Relaxed structures from a DFT study of one CH4 molecule in amorphous GeS2

They can include metastable forms, forms that only their symmetry keeps from distorting, and reference structures, such as a clean host or a free molecule. Many lattices were held, and may come from another functional. Learned potentials proposed many of the starting structures, and made any amorphous part.

A cell of the film with one added CH4 (1 C, 34 Ge, 4 H and 68 S atoms), relaxed in r2SCAN+rVV10:
107
Lattice="13.7177 0.3392 -0.3942 0.3244 13.7285 0.0822 -0.3886 0.0841 14.7193" pbc="T T T"
S 13.072 2.558 0.15
S 10.063 8.091 0.106
S 12.779 10.104 0.096
S 2.191 10.751 0.226
Ge 4.953 7.495 0.394
S 2.898 6.581 0.62
S 6.867 6.411 0.731
S 10.316 4.493 0.904
Ge 8.662 13.215 0.934
Ge 8.632 3.087 1.216
S 13.031 6.657 1.296
S 9.394 11.21 1.342
S 2.519 0.426 1.413
S 9.921 1.073 1.408
S 4.478 3.48 1.433
Ge 11.889 8.586 1.376
S 6.464 0.438 1.62
S 5.166 9.248 1.754
S 13.258 13.04 2.136
Ge 0.448 1.067 2.299
Ge 3.389 5.22 2.286
S 11.171 3.938 2.676
S 7.614 3.689 3.093
Ge 11.614 13.827 3.284
S 1.633 4.372 3.382
S 9.291 6.845 3.35
S 11.785 9.312 3.484
Ge 0.387 6.199 3.643
S 4.872 6.185 3.666
Ge 6.38 0.289 3.832
Ge 9.434 4.711 3.915
S 1.572 8.033 4.13
S 4.567 1.522 4.165
S 6.148 11.892 4.208
S 10.474 12.16 4.205
S 11.858 1.73 4.615
Ge 11.047 7.506 4.556
S 12.735 6.092 4.969
Ge 3.545 7.424 5.003
S 8.032 1.11 5.098
S 3.93 9.677 5.324
Ge 9.428 13.051 5.959
S 9.663 4.395 6.107
S 6.811 6.863 6.23
S 0.203 12.075 6.255
Ge 12.37 0.435 6.372
Ge 4.627 1.762 6.367
Ge 6.22 11.861 6.415
S 10.192 8.081 6.533
S 2.469 2.213 6.651
S 6.095 3.436 6.814
S 3.305 6.24 6.887
Ge 8.851 6.33 6.946
S 8.33 11.425 7.021
S 4.889 10.136 7.088
Ge 5.379 5.5 7.315
S 10.823 13.669 7.55
S 5.842 13.777 7.604
S 13.306 1.709 7.94
Ge 0.937 11.558 8.301
Ge 1.804 1.061 8.441
S 1.46 9.399 8.408
S 2.791 12.691 8.752
S 13.395 5.036 9.01
S 10.362 3.158 9.121
S 9.057 6.319 9.16
S 5.369 5.918 9.513
S 12.007 8.454 9.528
S 13.126 11.973 9.553
H 7.032 11.129 9.861
S 2.661 2.325 10.04
Ge 0.014 9.505 10.119
H 5.299 11.485 10.141
Ge 7.377 5.243 10.208
H 5.913 9.816 10.332
S 7.13 3.023 10.409
Ge 12.028 3.92 10.377
Ge 13.012 6.693 10.452
C 6.15 10.875 10.455
S 9.439 13.728 10.479
Ge 9.189 2.21 10.741
S 12.963 2.067 11.18
H 6.358 11.081 11.508
S 1.298 7.045 11.606
S 11.647 5.58 11.834
S 0.908 9.008 12.1
Ge 2.293 1.653 12.157
S 7.888 6.209 12.178
S 9.644 10.679 12.249
Ge 9.815 12.893 12.511
S 1.651 13.41 12.562
S 4.515 5.188 12.716
S 9.881 2.812 12.765
S 4.322 1.649 13.114
Ge 11.822 1.735 13.095
Ge 11.332 9.033 13.085
S 1.511 3.469 13.232
S 4.354 8.668 13.189
S 11.8 13.252 13.405
S 7.913 13.565 13.486
Ge 6.512 5.231 13.626
Ge 3.593 3.572 13.973
S 6.941 3.084 14.148
S 4.745 12.28 14.111
Ge 8.179 10.053 14.23
Ge 2.599 12.882 14.529
Ge 3.942 10.318 14.647

A cell of the film with one added CH4 (1 C, 34 Ge, 4 H and 68 S atoms), relaxed in r2SCAN+rVV10:
107
Lattice="13.7177 0.3392 -0.3942 0.3244 13.7285 0.0822 -0.3886 0.0841 14.7193" pbc="T T T"
S 12.789 10.024 0.044
S 13.091 2.468 0.129
S 10.076 8.014 0.086
S 2.208 10.678 0.186
Ge 4.971 7.422 0.385
S 2.916 6.509 0.608
S 6.884 6.336 0.721
S 10.345 4.415 0.887
Ge 8.696 13.147 0.925
Ge 8.659 3.012 1.201
S 13.062 6.586 1.273
Ge 11.912 8.512 1.341
S 9.424 11.141 1.331
S 2.544 0.343 1.393
S 9.954 1.001 1.401
S 4.498 3.408 1.426
S 6.496 0.36 1.614
S 5.182 9.179 1.74
S 13.28 12.952 2.117
Ge 0.472 0.982 2.281
Ge 3.408 5.15 2.278
S 11.199 3.865 2.661
S 7.642 3.613 3.078
S 9.311 6.773 3.326
Ge 11.646 13.741 3.275
S 1.652 4.306 3.375
S 11.808 9.243 3.448
Ge 0.409 6.135 3.627
S 4.891 6.121 3.652
Ge 6.424 0.213 3.826
Ge 9.46 4.641 3.895
S 4.603 1.436 4.15
S 1.592 7.971 4.124
S 6.209 11.812 4.202
S 10.502 12.079 4.202
Ge 11.066 7.442 4.529
S 11.896 1.645 4.602
S 12.752 6.029 4.948
Ge 3.566 7.36 4.993
S 8.074 1.038 5.094
S 3.965 9.611 5.303
Ge 9.467 12.977 5.959
S 9.688 4.328 6.087
S 6.832 6.795 6.215
S 0.262 12.001 6.246
Ge 4.659 1.692 6.349
Ge 12.417 0.354 6.359
Ge 6.259 11.79 6.411
S 10.205 8.017 6.505
S 2.501 2.142 6.634
S 6.122 3.373 6.787
S 3.328 6.176 6.876
Ge 8.873 6.261 6.924
S 8.365 11.364 7.04
S 4.923 10.063 7.071
Ge 5.4 5.432 7.299
S 10.874 13.584 7.544
S 5.876 13.711 7.587
S 13.344 1.64 7.921
Ge 0.998 11.488 8.294
Ge 1.842 0.999 8.431
S 1.54 9.333 8.406
S 2.838 12.635 8.762
S 13.419 4.944 8.972
S 10.383 3.075 9.099
S 9.082 6.245 9.139
S 5.393 5.848 9.496
S 12.062 8.375 9.478
S 13.179 11.889 9.539
H 6.651 10.542 9.806
S 2.695 2.266 10.029
Ge 0.067 9.422 10.097
Ge 7.401 5.173 10.191
S 7.15 2.954 10.391
Ge 12.053 3.839 10.35
Ge 13.052 6.608 10.407
H 4.967 10.781 10.369
H 6.124 12.143 10.406
C 6.011 11.062 10.524
S 9.432 13.655 10.46
Ge 9.206 2.136 10.722
S 12.99 1.988 11.159
H 6.313 10.777 11.535
S 1.343 6.949 11.56
S 11.682 5.51 11.798
Ge 2.325 1.582 12.141
S 0.951 8.905 12.076
S 7.908 6.138 12.163
S 9.617 10.61 12.235
Ge 9.816 12.822 12.491
S 1.685 13.338 12.535
S 9.907 2.741 12.741
S 4.536 5.112 12.704
Ge 11.312 8.957 13.044
S 4.349 1.577 13.108
Ge 11.842 1.653 13.069
S 1.534 3.392 13.219
S 4.38 8.589 13.176
S 11.809 13.17 13.371
S 7.934 13.515 13.483
Ge 6.532 5.159 13.614
Ge 3.614 3.499 13.965
S 6.967 3.012 14.134
S 4.772 12.201 14.093
Ge 8.18 9.98 14.239
Ge 2.626 12.807 14.504
Ge 3.96 10.242 14.628

A cell of the film with one added CH4 (1 C, 34 Ge, 4 H and 68 S atoms), relaxed in r2SCAN+rVV10:
107
Lattice="13.7177 0.3392 -0.3942 0.3244 13.7285 0.0822 -0.3886 0.0841 14.7193" pbc="T T T"
S 13.057 2.582 0.15
S 12.768 10.136 0.127
S 10.059 8.113 0.173
S 2.193 10.771 0.212
Ge 4.948 7.49 0.372
S 2.895 6.58 0.612
S 6.861 6.412 0.723
S 10.319 4.516 0.913
Ge 8.662 13.244 0.941
Ge 8.634 3.108 1.221
S 2.496 0.493 1.294
S 13.05 6.702 1.335
S 9.92 1.099 1.419
S 4.463 3.446 1.385
Ge 11.895 8.623 1.424
S 9.382 11.24 1.371
S 6.469 0.491 1.6
S 5.188 9.252 1.716
S 13.219 13.05 2.121
Ge 3.379 5.179 2.249
Ge 0.442 1.07 2.278
S 11.184 3.943 2.675
S 7.623 3.713 3.101
Ge 11.601 13.841 3.298
S 1.62 4.381 3.376
S 9.321 6.849 3.385
S 11.802 9.335 3.538
S 4.893 6.083 3.622
H 3.479 12.205 3.641
Ge 0.422 6.239 3.674
Ge 6.397 0.337 3.81
Ge 9.457 4.71 3.931
S 4.537 1.499 4.126
S 1.676 8.051 4.119
H 1.965 11.382 4.092
S 6.339 11.904 4.143
S 10.453 12.184 4.235
C 2.671 12.167 4.37
H 2.154 13.13 4.391
S 11.872 1.733 4.628
Ge 11.074 7.513 4.594
S 12.777 6.114 4.999
Ge 3.624 7.353 4.96
S 4.743 9.325 4.955
S 8.014 1.148 5.115
H 3.069 11.96 5.367
S 13.705 12.33 5.967
Ge 9.372 13.065 5.977
S 9.711 4.361 6.116
S 6.858 6.799 6.224
Ge 4.563 1.745 6.325
Ge 12.282 0.445 6.417
Ge 6.185 11.859 6.354
S 2.398 2.17 6.583
S 10.215 8.052 6.577
S 6.047 3.386 6.832
S 3.34 6.264 6.883
S 4.818 10.133 6.893
Ge 8.887 6.284 6.97
S 8.276 11.443 7.054
Ge 5.4 5.478 7.319
S 5.752 13.741 7.557
S 10.716 13.757 7.582
S 13.267 1.719 7.95
Ge 1.761 1.052 8.405
Ge 0.835 11.556 8.372
S 1.389 9.406 8.483
S 2.715 12.674 8.736
S 13.365 5.049 9.021
S 10.353 3.151 9.139
S 9.075 6.302 9.184
S 5.384 5.904 9.513
S 11.948 8.457 9.613
S 13.061 11.976 9.656
Ge 13.67 9.848 9.809
S 2.657 2.321 9.976
Ge 7.388 5.231 10.22
S 7.127 3.014 10.421
Ge 12.019 3.913 10.393
Ge 12.984 6.687 10.484
S 9.438 13.716 10.5
Ge 9.182 2.198 10.758
S 12.954 2.054 11.183
S 1.281 7.036 11.609
S 11.646 5.555 11.873
Ge 2.313 1.637 12.092
S 7.894 6.207 12.183
S 0.885 8.982 12.158
S 9.636 10.677 12.281
Ge 9.819 12.892 12.533
S 1.684 13.386 12.477
S 4.517 5.192 12.703
S 9.875 2.81 12.777
S 4.345 1.646 13.045
Ge 11.817 1.741 13.102
Ge 11.317 9.035 13.133
S 1.515 3.44 13.177
S 4.336 8.664 13.168
S 11.803 13.258 13.423
S 7.921 13.582 13.495
Ge 6.511 5.231 13.623
Ge 3.594 3.552 13.923
S 4.753 12.279 14.088
S 6.945 3.091 14.152
Ge 8.173 10.063 14.272
Ge 2.602 12.892 14.469
Ge 3.937 10.323 14.622

A cell of the film with one added CH4 (1 C, 34 Ge, 4 H and 68 S atoms), relaxed in r2SCAN+rVV10:
107
Lattice="13.7177 0.3392 -0.3942 0.3244 13.7285 0.0822 -0.3886 0.0841 14.7193" pbc="T T T"
S 13.152 2.533 0.118
S 12.8 10.046 0.117
S 2.12 10.829 0.137
S 10.051 8.088 0.154
Ge 4.898 7.519 0.383
S 2.87 6.545 0.59
S 6.836 6.477 0.754
S 10.421 4.465 0.922
Ge 8.682 13.247 0.935
Ge 8.689 3.111 1.204
S 13.035 6.604 1.313
S 9.531 11.275 1.259
S 2.569 0.431 1.43
S 9.943 1.08 1.41
S 4.535 3.505 1.384
Ge 11.901 8.541 1.408
S 6.447 0.427 1.6
S 5.006 9.274 1.744
S 13.287 13.023 2.113
Ge 0.479 1.05 2.302
Ge 3.406 5.209 2.262
S 11.269 3.811 2.662
H 7.9 8.884 2.727
S 7.685 3.687 3.086
Ge 11.642 13.798 3.264
S 1.677 4.321 3.364
S 9.411 6.7 3.37
H 7.545 10.481 3.406
S 11.831 9.245 3.526
Ge 0.416 6.133 3.645
S 4.879 6.202 3.639
C 7.835 9.463 3.65
Ge 6.291 0.398 3.817
Ge 9.556 4.584 3.942
S 1.574 7.982 4.125
S 4.69 1.899 4.156
H 8.801 9.473 4.156
S 10.491 12.128 4.157
S 5.649 12.15 4.223
H 7.086 9.012 4.309
S 11.867 1.669 4.637
Ge 11.123 7.417 4.588
S 12.812 6.01 4.999
Ge 3.546 7.396 5.009
S 8.009 1.08 5.074
S 3.841 9.655 5.377
Ge 9.393 13.003 5.885
S 9.729 4.275 6.138
S 6.863 6.697 6.164
S 0.185 12.013 6.292
Ge 12.329 0.36 6.398
Ge 4.571 1.789 6.372
Ge 6.093 11.915 6.361
S 2.371 2.054 6.547
S 10.242 7.974 6.555
S 8.215 11.346 6.788
S 3.329 6.192 6.888
Ge 8.897 6.221 6.945
S 4.889 10.12 7.085
S 5.964 3.315 7.265
Ge 5.399 5.479 7.367
S 10.756 13.571 7.528
S 5.797 13.793 7.597
S 13.255 1.64 7.964
Ge 0.931 11.527 8.342
Ge 1.763 1.028 8.428
S 1.439 9.367 8.464
S 2.774 12.67 8.8
S 13.326 5.04 8.961
S 10.336 3.098 9.127
S 9.114 6.263 9.157
S 5.455 6.066 9.527
S 11.958 8.47 9.56
S 13.118 11.97 9.593
S 2.642 2.35 9.969
Ge -0.019 9.497 10.164
Ge 7.412 5.287 10.257
Ge 12 3.909 10.358
Ge 12.971 6.684 10.424
S 7.126 3.076 10.534
S 9.407 13.734 10.499
Ge 9.174 2.21 10.785
S 12.991 2.09 11.164
S 1.27 7.011 11.564
S 11.628 5.565 11.822
Ge 2.327 1.701 12.105
S 0.878 8.954 12.131
S 7.929 6.286 12.209
S 9.632 10.683 12.268
Ge 9.808 12.9 12.526
S 1.673 13.473 12.54
S 4.567 5.23 12.695
S 9.924 2.806 12.789
S 4.357 1.682 13.06
Ge 11.864 1.718 13.079
Ge 11.308 9.007 13.111
S 1.554 3.517 13.184
S 4.305 8.674 13.169
S 11.817 13.237 13.377
S 7.92 13.618 13.495
Ge 6.545 5.302 13.647
Ge 3.635 3.606 13.927
S 6.99 3.148 14.145
S 4.738 12.267 14.082
Ge 8.193 10.076 14.255
Ge 2.615 12.937 14.505
Ge 3.858 10.332 14.604

A cell of the film with one added CH4 (1 C, 34 Ge, 4 H and 68 S atoms), relaxed in r2SCAN+rVV10:
107
Lattice="13.7177 0.3392 -0.3942 0.3244 13.7285 0.0822 -0.3886 0.0841 14.7193" pbc="T T T"
S 10.054 8.046 -0.008
S 12.763 10.074 -0.014
S 13.006 2.528 0.072
Ge 4.916 7.477 0.293
S 2.164 10.764 0.261
S 6.848 6.409 0.576
S 2.877 6.545 0.55
S 10.256 4.47 0.763
Ge 8.608 13.182 0.829
Ge 8.578 3.062 1.093
S 13.044 6.615 1.176
Ge 11.882 8.538 1.247
S 2.491 0.462 1.32
S 9.865 1.043 1.304
S 4.49 3.455 1.332
S 9.353 11.188 1.253
S 6.405 0.398 1.508
S 5.162 9.215 1.666
S 13.235 13.034 2.048
Ge 0.414 1.067 2.224
Ge 3.399 5.182 2.203
S 11.13 3.914 2.525
S 7.575 3.665 2.978
S 9.267 6.817 3.231
Ge 11.577 13.821 3.174
S 1.647 4.333 3.301
S 11.777 9.27 3.355
Ge 0.383 6.153 3.53
S 4.901 6.186 3.529
Ge 6.32 0.221 3.712
Ge 9.405 4.681 3.784
S 1.572 7.984 4.024
S 4.495 1.428 4.071
S 6.121 11.816 4.101
S 10.479 12.136 4.116
Ge 11.036 7.468 4.424
S 11.787 1.762 4.479
S 12.716 6.044 4.842
Ge 3.55 7.371 4.89
S 7.973 1.056 4.963
S 3.839 9.623 5.336
Ge 9.4 13.028 5.844
S 9.661 4.355 5.974
S 6.82 6.801 6.095
S 0.136 12.166 6.151
Ge 12.305 0.522 6.27
Ge 4.62 1.698 6.266
Ge 6.216 11.801 6.306
S 10.188 8.047 6.402
S 2.481 2.219 6.589
S 6.132 3.346 6.649
S 3.315 6.065 6.689
Ge 8.86 6.288 6.82
S 8.33 11.388 6.913
S 4.925 10.059 7.019
Ge 5.407 5.399 7.152
S 10.753 13.745 7.434
S 5.797 13.699 7.505
S 13.268 1.804 7.817
Ge 0.802 11.611 8.204
S 1.269 9.448 8.261
Ge 1.754 1.073 8.358
S 2.679 12.687 8.702
S 10.386 3.118 9.026
S 9.085 6.266 9.031
S 13.432 5.148 9.239
H 3.17 7.328 9.157
S 5.419 5.811 9.349
S 11.872 8.406 9.417
S 12.976 11.984 9.443
H 1.474 7.076 9.573
Ge 13.55 9.843 9.596
C 2.5 6.98 9.94
S 2.59 2.322 9.979
Ge 7.412 5.168 10.067
H 2.684 5.929 10.166
S 7.143 2.956 10.268
Ge 11.973 3.909 10.37
S 9.426 13.662 10.37
Ge 9.19 2.139 10.618
Ge 12.729 6.754 10.646
H 2.641 7.582 10.836
S 12.919 2.046 11.133
S 11.357 5.48 11.845
S 7.833 6.175 12.036
Ge 2.217 1.631 12.091
S 0.523 9.306 12.108
S 9.534 10.665 12.178
Ge 9.752 12.866 12.426
S 0.472 7.286 12.527
S 1.583 13.383 12.509
S 4.454 5.162 12.602
S 9.813 2.716 12.671
Ge 11.312 9.061 12.942
S 4.263 1.624 13.015
Ge 11.766 1.674 13.031
S 4.23 8.669 13.109
S 1.459 3.446 13.191
S 11.742 13.194 13.326
S 7.857 13.565 13.389
Ge 6.461 5.203 13.489
Ge 3.556 3.55 13.882
S 6.888 3.058 14.024
S 4.691 12.256 14.009
Ge 8.132 9.989 14.166
Ge 2.56 12.876 14.472
Ge 3.892 10.308 14.597

A cell of the film with one added CH4 (1 C, 34 Ge, 4 H and 68 S atoms), relaxed in r2SCAN+rVV10:
107
Lattice="13.7177 0.3392 -0.3942 0.3244 13.7285 0.0822 -0.3886 0.0841 14.7193" pbc="T T T"
S 12.778 10.101 0.099
S 13.083 2.506 0.196
S 10.084 8.044 0.157
S 2.22 10.783 0.289
Ge 4.999 7.491 0.366
S 2.959 6.554 0.609
S 6.917 6.411 0.695
S 10.311 4.424 0.869
Ge 8.7 13.175 0.977
Ge 8.632 3.024 1.215
S 13.119 6.631 1.195
S 2.575 0.451 1.446
S 4.596 3.47 1.418
Ge 11.948 8.541 1.361
S 9.407 11.168 1.41
S 9.954 1.02 1.46
S 6.498 0.426 1.624
S 5.213 9.235 1.739
S 13.327 12.996 2.163
Ge 0.492 1.041 2.345
Ge 3.482 5.189 2.262
S 11.192 3.88 2.623
S 7.642 3.651 3.102
S 1.724 4.314 3.324
Ge 11.686 13.77 3.321
S 9.31 6.798 3.354
Ge 0.456 6.127 3.549
S 11.88 9.234 3.479
S 4.979 6.165 3.616
Ge 6.423 0.273 3.834
Ge 9.482 4.657 3.898
S 1.645 7.947 4.106
S 4.612 1.504 4.191
S 6.205 11.871 4.189
S 10.598 12.092 4.283
Ge 11.112 7.422 4.505
S 11.923 1.695 4.627
S 12.729 5.904 4.768
Ge 3.651 7.377 4.961
S 8.107 1.06 5.076
S 4 9.64 5.249
Ge 9.489 13.01 5.982
S 9.773 4.324 6.086
S 6.978 6.814 6.188
Ge 12.406 0.468 6.442
Ge 4.71 1.754 6.39
Ge 6.267 11.834 6.394
S 10.372 7.986 6.531
S 0.273 12.092 6.463
S 2.565 2.28 6.69
S 6.242 3.374 6.818
S 3.498 6.182 6.841
Ge 8.995 6.264 6.944
H 0.964 7.536 6.872
S 4.882 10.138 7.042
S 8.37 11.381 7.024
Ge 5.557 5.458 7.273
H 0.74 5.811 7.267
H 13.271 7.353 7.415
C 0.611 6.83 7.624
S 5.897 13.738 7.601
S 10.836 13.708 7.589
S 13.326 1.846 7.932
Ge 1.826 1.213 8.504
H 1.191 6.962 8.54
Ge 0.977 11.709 8.555
S 1.635 9.611 8.774
S 2.811 12.872 8.97
S 10.378 3.104 9.196
S 13.316 5.052 9.153
S 9.16 6.262 9.161
S 5.485 5.898 9.465
S 11.997 8.553 9.643
S 13.092 12.063 9.738
S 2.586 2.503 10.123
Ge 7.46 5.199 10.206
Ge 0.013 9.6 10.319
S 7.149 2.99 10.441
Ge 11.975 3.926 10.511
S 9.425 13.661 10.516
Ge 12.93 6.734 10.563
Ge 9.189 2.139 10.786
S 12.976 2.087 11.26
S 1.208 7.071 11.762
S 11.568 5.606 11.944
Ge 2.265 1.696 12.205
S 7.948 6.176 12.172
S 0.808 9.013 12.321
S 9.622 10.629 12.299
Ge 9.823 12.84 12.549
S 1.65 13.439 12.616
S 4.556 5.178 12.696
S 9.88 2.739 12.812
S 4.325 1.643 13.095
Ge 11.828 1.678 13.148
Ge 11.326 9.002 13.103
S 4.351 8.683 13.177
S 1.534 3.494 13.345
S 11.817 13.192 13.426
S 7.942 13.533 13.535
Ge 6.554 5.207 13.606
Ge 3.649 3.57 13.977
S 6.95 3.053 14.134
S 4.767 12.277 14.104
Ge 8.185 9.995 14.312
Ge 2.639 12.906 14.565
Ge 3.955 10.321 14.656

A cell of the film (34 Ge and 68 S atoms), relaxed in r2SCAN+rVV10:
102
Lattice="13.7177 0.3392 -0.3942 0.3244 13.7285 0.0822 -0.3886 0.0841 14.7193" pbc="T T T"
S 13.069 2.55 0.146
S 10.048 8.084 0.118
S 12.767 10.09 0.089
S 2.176 10.754 0.226
Ge 4.941 7.491 0.398
S 2.888 6.574 0.62
S 6.858 6.409 0.732
S 10.315 4.489 0.903
Ge 8.66 13.219 0.937
Ge 8.629 3.087 1.213
S 13.028 6.649 1.298
S 9.39 11.215 1.349
S 2.526 0.425 1.408
S 9.92 1.073 1.412
S 4.475 3.476 1.434
Ge 11.881 8.576 1.377
S 6.457 0.436 1.611
S 5.15 9.244 1.756
S 13.267 13.039 2.129
Ge 0.456 1.069 2.299
Ge 3.385 5.217 2.288
S 11.168 3.93 2.674
S 7.61 3.686 3.091
Ge 11.625 13.825 3.278
S 1.633 4.367 3.388
S 9.289 6.837 3.352
S 11.783 9.302 3.486
Ge 0.381 6.19 3.646
S 4.87 6.192 3.66
Ge 6.377 0.281 3.82
Ge 9.432 4.702 3.916
S 1.564 8.025 4.132
S 4.566 1.512 4.16
S 6.146 11.881 4.188
S 10.494 12.153 4.202
S 11.868 1.725 4.612
Ge 11.044 7.497 4.559
S 12.73 6.08 4.972
Ge 3.537 7.417 5.006
S 8.036 1.097 5.081
S 3.884 9.673 5.37
Ge 9.436 13.042 5.947
S 9.664 4.383 6.106
S 6.808 6.841 6.225
S 0.216 12.073 6.25
Ge 12.377 0.428 6.368
Ge 4.63 1.745 6.362
Ge 6.231 11.848 6.392
S 10.184 8.069 6.534
S 2.473 2.194 6.648
S 6.099 3.414 6.817
S 3.301 6.208 6.876
Ge 8.847 6.315 6.946
S 8.338 11.413 7.006
S 4.923 10.116 7.087
Ge 5.376 5.478 7.31
S 10.827 13.662 7.543
S 5.854 13.759 7.587
S 13.312 1.707 7.932
Ge 0.947 11.548 8.296
Ge 1.808 1.049 8.442
S 1.466 9.388 8.401
S 2.798 12.68 8.763
S 13.388 5.021 8.998
S 10.358 3.141 9.117
S 9.05 6.306 9.159
S 5.36 5.895 9.507
S 12.008 8.446 9.515
S 13.13 11.962 9.543
S 2.661 2.32 10.038
Ge 0.016 9.494 10.109
Ge 7.369 5.231 10.208
S 7.127 3.012 10.412
Ge 12.024 3.908 10.371
Ge 13.01 6.682 10.436
S 9.431 13.718 10.48
Ge 9.186 2.2 10.742
S 12.961 2.058 11.179
S 1.297 7.03 11.591
S 11.645 5.574 11.823
S 0.907 8.992 12.09
Ge 2.292 1.649 12.155
S 7.882 6.204 12.174
S 9.604 10.677 12.267
Ge 9.8 12.891 12.515
S 1.646 13.41 12.561
S 4.509 5.184 12.716
S 9.879 2.807 12.763
S 4.319 1.646 13.117
Ge 11.818 1.726 13.093
Ge 11.299 9.025 13.085
S 1.508 3.466 13.229
S 4.337 8.66 13.191
S 11.787 13.243 13.404
S 7.909 13.582 13.493
Ge 6.506 5.231 13.626
Ge 3.589 3.568 13.973
S 6.938 3.084 14.147
S 4.738 12.264 14.101
Ge 8.154 10.048 14.256
Ge 2.597 12.879 14.526
Ge 3.924 10.31 14.648
